{"compound": "Na3Sm2SbTe6", "space_group": "C2/m", "method": "r²SCAN+rVV10 shifted to the HSE06 gap", "long-wavelength refractive index": 2.97, "high-frequency dielectric constant": 8.85, "refractive index n (λ = 589 nm)": 3.65, "Δn (long-wavelength limit)": 0.264, "optical anisotropy Δn (589 nm)": 0.633, "E_onset (direct absorption, α = 1/μm) [eV]": 2.35}
{"compound": "CuHg3S4", "space_group": "Pmn2_1", "method": "DFT (r2SCAN)", "copper 3d density of states at the Fermi energy per eV per copper atom": 0.94, "mercury 5d density of states at the Fermi energy per eV per mercury atom": 0.069, "sulfur 3p density of states at the Fermi energy per eV per sulfur atom": 0.55}